Calculations on a nanosheet of Ge1 In1 S3 with GGA-PBEsol yield an electron affinity of 4.78 eV.